Calculations on tetragonal WNbLiO$_6$ (P$\bar{4}$2$_1$m, No. 113) with r2SCAN, of the electrons alone, at long wavelengths yield an index of refraction of 2.230 and a linear birefringence of 0.262.

With r2SCAN, of the electrons alone, at long wavelengths, we obtain for cubic antiperovskite Mg$_3$AsN an index of refraction of 2.937 and a linear birefringence of 0.000.

Calculations on NaCu2SbS4 (I-42m) with r2SCAN, of the electrons alone, at long wavelengths yield an index of refraction of 3.038 and a linear birefringence of 0.302.

With r2SCAN, of the electrons alone, we obtain for trigonal Ni$_2$NaS$_3$ (P$\bar{3}$m1, No. 164) an index of refraction of 3.670.

With r2SCAN, of the electrons alone, at long wavelengths, we obtain for rhombohedral beryllium titanate (BeTiO$_3$) (R3c, No. 161) an index of refraction of 2.346 and a linear birefringence of 0.109.

With r2SCAN, of the electrons alone, we obtain for chalcopyrite AgAlS2 (I-42d) an index of refraction of 2.294 and a linear birefringence of 0.076. When it is measured, the refractive index is 2.3 (chalcopyrite).

With r2SCAN, of the electrons alone, at long wavelengths, we obtain for K4Nb3SbO12 (R3m) an index of refraction of 2.181 and a linear birefringence of 0.022.

With r2SCAN, of the electrons alone, at long wavelengths, we obtain for monoclinic LuNa$_3$F$_6$ (P2$_1$/c, No. 14) an index of refraction of 1.432 and a linear birefringence of 0.012.

With r2SCAN, of the electrons alone, at long wavelengths, we obtain for Sr2BiVO6 (Cmc21) an index of refraction of 1.908 and a linear birefringence of 0.159.

Calculations on cubic caesium niobate with r2SCAN, of the electrons alone yield an index of refraction of 2.589 and a linear birefringence of 0.000.

With r2SCAN, of the electrons alone, we obtain for tetragonal Au$_2$BaSe$_2$ (I4$_1$/amd, No. 141) an index of refraction of 2.458 and a linear birefringence of 0.062.

With r2SCAN, of the electrons alone, we obtain for monoclinic InPb$_2$AgS$_4$ (C2/m, No. 12) an index of refraction of 3.267 and a linear birefringence of 0.177.